Q: What does r2SCAN give for monoclinic SnV2HfS8 (P2/m, monoclinic) (ISPIN = 1) (remark: doubtful: it includes the strain energy of another functional's geometry)?
A: The energy relative to the ferromagnetically initialized configuration is 269.5 meV per V atom.